Li3Ta8Ir8Ga3Sn5 (R3m) was studied in DFT (r2SCAN), where its crystallographic density Dx equals 13.48 g cm⁻³, its energy relative to competing phases equals 16 meV/atom and its cohesive energy (E_coh) equals 6.18 eV per atom.
Within DFT (r2SCAN), RbCuGaSb2O8 (Pm) is found to have a crystallographic density Dx of 5.95 g cm⁻³, an energy relative to competing phases of 36 meV/atom and a cohesive energy (E_coh) of 4.30 eV per atom.